First-principles data

GeSn2N4 (P21/m), sheared by +3.6% between the [100] and [010] axes | MACE-MPA-0 (machine-learned potential) | strain-induced change in total energy: 1.182 meV per atom | τ: 0.770 GPa
CuCo (Cmmm) | GGA-PBEsol | net magnetic moment μ: 0.82 μB/atom
TiAl2SrO6 (I-42m) | GGA-PBEsol | directionally averaged hole effective mass (harmonic mean): 1.012 m₀
ordered ZnS0.25Se0.5Te0.25 (Amm2) | LDA (remark: without LO-TO splitting) | maximum zone-center phonon frequency (no LO-TO splitting): 294 cm⁻¹